Calculated properties

gas-phase reaction Cu(OEt) → Cu + OEt by a collision-limit estimate on r²SCAN-D4//PBE0-D3(BJ) (remark: not checked against measurements) => upper-limit estimate of log10(k_∞ / s⁻¹) at T = 200 °C -10.8, upper-limit estimate of log10(k_∞ / s⁻¹) at T = 300 °C -6.0, upper-limit estimate of log10(k_∞ / s⁻¹) at T = 400 °C -2.7
clean (110) facet of W, reaction HfCp(NMe2)3 → Hf(C5H5)(NMe2)2* + NMe2* (HfCp(NMe2)3 = (cyclopentadienyl)tris(dimethylamido)hafnium) at a full inhibitor layer of octylphosphonic acid (bound by OctPO3H2 → PC8H18O3* + ½ H2; 5.4 per nm²), 1.48 nm² cell, gas at 10 Pa by transition-state theory on rev-vdW-DF2//r²SCAN+rVV10 (remark: not checked against measurements; a structure isn't fully relaxed; a surface atom is drawn up, over an unknown barrier; from a constrained structure, not a true saddle; its electronic state is in doubt; with estimated vibrations) => base-10 logarithm of the unimolecular rate constant from the adsorbed state in s⁻¹ at 250 °C -126.5
α-quartz SiO2 (P3_221), S–H complex (S_O–H_i), charge -1, atom: Si with 1 H at 1.48 Å, 3 O at 1.64 to 1.66 Å and 1 S at 2.40 Å, 1.5 Å from the defect by r²SCAN ΔSCF (remark: such values missed their lab check; the frozen core may make Si's shifts 10 to 20% too large) => ΔE_B(Si 2p) relative to the perfect crystal -2.39 eV, initial-state component of the silicon 2p XPS chemical shift, referenced to the defect-free host -1.80 eV, core-hole screening component of the silicon 2p XPS chemical shift vs. the defect-free crystal -0.59 eV
monoclinic HfO2, Ba incorporated on the Hf sublattice (BaHf), charge -2, atom: O with 2 Hf at 1.94 to 2.04 Å and 1 Ba at 2.40 Å, 2.4 Å from the defect by r²SCAN ΔSCF (remark: such values missed their lab check) => O 1s core-level shift relative to the same site in the perfect crystal -1.09 eV, ΔE_B(O 1s) relative to the perfect-crystal O site average -1.34 eV, initial-state O 1s binding-energy shift with respect to the corresponding site in the pristine crystal -1.08 eV, core-hole screening component of the oxygen 1s XPS chemical shift vs. the same crystallographic site in the defect-free crystal -0.01 eV
an O vacancy near the interface of amorphous Al2O3 on amorphous SiO2, 5.2 Å into the amorphous Al2O3 from interface 1, total charge +1, reaction: H in the O vacancy → the vacancy + H on a nearby anion by r2SCAN (remark: one path at one site in one model; not checked against measurements) => forward barrier height 3.24 eV
transition state of the gas-phase oxidative addition Ir(acac)(CO) + CH4 → IrH(acac)(CH3)(CO), singlet path, step 2 of 2; acac: acetylacetonate by ωB97X-D3(BJ) => C-H bond length (bond that breaks during the reaction) 1.40 Å, Mayer bond order of the C–H bond broken in the reaction 0.40, Ir–C separation for the bond created by the reaction 2.18 Å, Mayer bond order of the Ir–C bond formed in the reaction 0.65, Ir–H separation for the bond created by the reaction 1.60 Å, Mayer bond order of the Ir–H bond formed in the reaction 0.62
4H-SiC, Gd incorporated on the Si sublattice (GdSi), 4H polytype, quasi-cubic (k) Si site, charge -1, no free-carrier scattering, averaged over directions by HSE06 (partly with r²SCAN force constants) + T-matrix and Boltzmann transport (remark: the same calculation in r2SCAN missed its lab check on dopants that give free carriers; the defect's scattering is probably a little low; from a small supercell, whose images affect the defect strongly) => k_L (300 K, defect conc. 1e17 cm⁻³) 467 W/(m·K), k_L (300 K, defect conc. 1e18 cm⁻³) 437 W/(m·K), lattice heat conductivity for 1 × 10¹⁹ defects per cubic centimeter at 300 K 319 W/(m·K), lattice thermal conductivity κ_L (300 K, 1e20 defects/cm³) 136 W/(m·K)
gas-phase ligand exchange between NbF5 and Al(C2H5)3 to form Nb(C2H5)F4 and Al(C2H5)2F by CCSD(T)//ωB97X-D3(BJ) (remark: not checked against measurements) => ΔH of reaction at 298 K -62.0 kJ mol⁻¹
diamond cubic Si (Fd-3m), Se–vacancy pair (SeSi–VSi), charge -1, spin 1/2, about Cs symmetry, nucleus: Si with 4 Si at 2.37 to 2.43 Å, 2.43 Å from the atom with the most spin, mean of 2 alike by DD-PBE0 on HSE06 geometries (remark: sensitive to the k-mesh; rough, as it's sensitive to the k-mesh; the isotropic part lacks core polarization) => Si-29 contact hyperfine constant -50.7 MHz, ²⁹Si dipolar hyperfine coupling T (A∥ = a_iso + 2T) -5.70 MHz
S substituting for W at the coincidence interface of tetragonal WSi2(110) with Si-terminated 3C-SiC(111), substituting on the most compressed W site, one solute atom per 0.71 nm², matched at 4:9 surface cells, rotated by 0.2°, SiC strained by -1.7% and -2.5% by r2SCAN (remark: not checked against measurements; an idealized interface, with no sites tried inside the SiC) => E_seg relative to a substitutional site in bulk WSi2 (negative if bound) -2.71 eV
SiMe3(NEt2) adsorbed on hydroxylated α-Al2O3(0001), with 15.3 bridging OH per nm², coverage 0.73 per nm², intact by ωB97M-V//r²SCAN+rVV10 (remark: not checked against measurements) => E_ad (negative values indicate attraction to the surface) -0.88 eV
HfSiO4 (I41/amd), vacancy of O next to a vacancy of Si, charge -1, spin 1/2, about C1 symmetry, nucleus: Hf with 8 O at 1.92 to 2.37 Å, 4.48 Å from the atom with the most spin by HSE06 (remark: this charge is never the stable one; the isotropic part lacks core polarization) => smallest-magnitude principal value of the ¹⁷⁷Hf hyperfine tensor 4.92 MHz, intermediate-magnitude principal value of the ¹⁷⁷Hf hyperfine tensor 5.03 MHz, ¹⁷⁷Hf HFC principal value A_ii (greatest in magnitude) 6.95 MHz
(210) surface of brookite (Pbca) TiO2, long axis a, with water at a chemical potential of -1.5 eV from a free molecule's energy at 0 K, lowest termination found by r²SCAN+rVV10 (remark: not checked against measurements) => surface energy 1.13 J/m², water coverage 0 H2O per nm²
single Ru atom on suspended h-BN monolayer containing one Stone-Wales (5-7-7-5) defect, where it lands from above, in a periodic sheet of 72 atoms by HSE06+rVV10 on r²SCAN+rVV10 geometries (remark: the atom heals the defect) => highest occupied level relative to vacuum on the atom side -4.75 eV, lowest unoccupied molecular orbital (LUMO) energy with respect to the vacuum on the atom's side of the sheet -2.45 eV
elementary step N2H4* → NH2NH* + H* on Mo(110) precovered with 1.7 cyclopentadienyl groups per nm², 1.75 nm² cell by rev-vdW-DF2 (remark: this method missed its lab check on clean surfaces' barriers; any barrier to entering the layer is left out) => transition-state level on the energy profile, with the gas-phase reactant as zero -0.97 eV
layered hexagonal AlN alloyed with In (25% of the cation sublattice), flat layers imposed, stress-free, one quasi-random Al36In12N48 cell by HSE06 on r²SCAN+rVV10 geometries (remark: this method missed its lab check) => computed band gap E_g (counting any defect levels) 3.02 eV